Calculated properties

DFT (r2SCAN) run on O vacancy with 2 added F near the a-SiO2/a-InGaZnO4 interface (model 2), 1.3 angstroms inside the InGaZnO4 (amorphous) from interface 2 (remark: one site in one model; a lower structure may be missing; not checked against measurements) finished: F binding energy, positive when bound, referenced to 2 separate F_i 7.0 Å into a-InGaZnO4, EF at the VBM of a-InGaZnO4 = 2.54 eV